Computed values

strontium hafnium niobium oxide (Sr$_{3}$HfNb$_{2}$O$_{9}$) (P4/mmm, #123), neutral niobium vacancy ($\mathrm{V_{Nb}}$), 30-site supercell
functional: DFT (PBEsol)
D(E) averaged from about 0.4 eV below to about 0.4 eV above E$_{F}$: 0.430 states/eV per atom

Nb-Mo compound Nb$_{3}$Mo$_{13}$ (Pm$\bar{3}$m, #221)
functional: MACE-MPA-0 (machine-learned potential)
polycrystalline longitudinal sound velocity: 6.707 km/s
speed of sound (shear waves, polycrystal): 3.279 km/s
Debye temperature Θ$_{D}$ from the average sound velocity: 434.0 K

Hf3SnSe6Te2, Br substituting for Te (next to 3 Hf) in a sheet, 1 in 6
functional: DFT (PBEsol)
D(E) averaged from about 0.4 eV below to about 0.4 eV above E$_{F}$: 0.184 states/eV per atom

chromium selenide (Cr$_{2}$Se$_{3}$) (P$\bar{3}$1c, #163), chromium-site nickel ($\mathrm{Ni_{Cr}}$) (site 2 of 3), 1-in-16 replacement
functional: DFT (PBEsol)
remark: doubtful
D(E) averaged from about 0.4 eV below to about 0.4 eV above E$_{F}$: 0.444 states/eV per atom
total spin magnetic moment of the cell: 42.14 μ_B
largest local spin magnetic moment μ$_{spin}$: 2.937 μ_B

Y-Zn-Al compound Y$_{8}$ZnAl$_{2}$ (C2/m, #12)
functional: r2SCAN+SOC
D(E) averaged from about 0.4 eV below to about 0.4 eV above E$_{F}$: 0.962 states/eV per atom

francium sodium bromide (Fr$_{2}$Na$_{3}$Br$_{5}$) (C2/m, #12)
functional: DFT (PBEsol)
calculated E$_{g}$ (direct): 3.692 eV

Sc-Ru-Fe compound Sc$_{4}$Ru$_{3}$Fe (I4/mmm, #139), (100) facet, 8.9 Å thick film
functional: HSE06 hybrid DFT
remark: doubtful
spin polarisation in the vicinity of the Fermi level: -9.99 %

Nb-Ta-Au compound Nb$_{2}$TaAu$_{2}$ (Fmmm, #69)
functional: vdW-DF3-opt1
calculated band gap E$_{g}$: 0.00 eV

Mo-Ir compound MoIr$_{5}$ (C2/m, #12)
functional: MS-PBEl
D(E) averaged from about 0.2 eV below to about 0.2 eV above E$_{F}$: 0.710 states/eV per atom

silver cadmium indium sulfide (AgCdInS$_{3}$) (Cm, #8), (010) facet, 6.1 Å thick film
functional: EV93
electron affinity: 3.76 eV

BaSr$_{2}$MgSi$_{2}$O$_{8}$ (P$\bar{3}$m1, #164), oxygen-site chlorine ($\mathrm{Cl_{O}}$) (6-fold site), 1-in-24 replacement
functional: r2SCAN+D4
total spin magnetic moment of the cell: 1 μ_B
largest local spin magnetic moment μ$_{spin}$: 0.086 μ_B

Cu$_{2}$HgSiSe$_{2}$Te$_{2}$ (Fmm2, #42)
functional: DFT (PBEsol)
bulk modulus: 61 GPa

YSc2O4 (Cmcm), N substituting for O (next to 2 Sc and 2 Y), 1 in 24
functional: r2SCAN meta-GGA
D(E) averaged from about 0.4 eV below to about 0.4 eV above E$_{F}$: 0.162 states/eV per atom

SnSi$_{8}$C (R3m, #160), (11$\bar{2}$0) facet, 7.5 Å thick film
functional: DFT-LDA
work function φ: 5.02 eV

PrRu2P2 (I4/mmm), Y substituting for Pr, 1 in 5
functional: N12
D(E) averaged from about 0.4 eV below to about 0.4 eV above E$_{F}$: 0.836 states/eV per atom
spin polarisation in the vicinity of the Fermi level: 49.40 %
total spin magnetic moment of the cell: 8.796 μ_B
largest local spin magnetic moment μ$_{spin}$: 2.041 μ_B

KTl, (11-20) film, about 11 Å thick
functional: HISS+SOC
ionization energy: 2.55 eV